Calculated properties

HSE06 run on rhombohedral Ge₃Ru₄Si in R3, rhombohedral (remark: doubtful: the step to a band edge, which was taken from another method's bands, may not hold here) finished: calculated direct band gap = 0.684 eV
HSE06@PBE run on monoclinic AlGaIn₄N₆ in Cm, monoclinic, -3.6% uniaxial strain along [100] finished: calculated direct band gap = 1.535 eV
PBEsol run on monoclinic As₂Sb₂SeTe₅ in Pm, monoclinic (remark: doubtful: the k-points may have missed a band edge, or a crossing of bands) finished: calculated direct band gap = 0.273 eV
r2SCAN run on cubic SiSr₂ in Fm3̄m, cubic, on the lattice of Ca2Si finished: calculated direct band gap = 0.229 eV
HSE06@PBE run on rhombohedral CGa₂S in R3m, rhombohedral, +2% uniaxial strain along [0001] finished: calculated direct band gap = 1.977 eV
PBE run on monoclinic Cd₂Cl₈KY in Cm, monoclinic finished: calculated direct band gap = 3.261 eV
PBEsol run on BiSbTe₃, 2D form finished: calculated direct band gap = 1.000 eV
HSE06 run on chalcopyrite CuGaSe₂, at 4 GPa finished: calculated direct band gap = 1.399 eV; vs experimental value: CuGaSe2 (chalcopyrite, I-42d) at ambient pressure: band gap 1.7 eV (direct)
HSE06@PBE run on monoclinic Mo₄S₃Te₅ in Cm, monoclinic, -2.25% uniaxial strain along [100] (remark: doubtful) finished: calculated direct band gap = 0.731 eV
HSE06 run on PbSe, 2D form, -1% uniaxial strain in its plane, at right angles to a shortest lattice vector finished: calculated direct band gap = 1.658 eV
LDA run on monoclinic Cd₈S₅Se₃ in Pm, monoclinic finished: calculated direct band gap = 0.686 eV
PBE+D3(BJ) run on MgSn3O4 in P4mm finished: calculated direct band gap = 1.840 eV